Computed values

Task: estimate the HSE06 ΔSCF result for the mean line of the regular In atoms inside the InP in a stack of In-terminated InP(001)/HfO$_{2}$ heterostructure (remark: one small model of the interface).
Answer: In 3d binding energy relative to gas-phase InCl$_{3}$ (solid referenced to the InP valence band maximum, gas to the vacuum level) -9.76 eV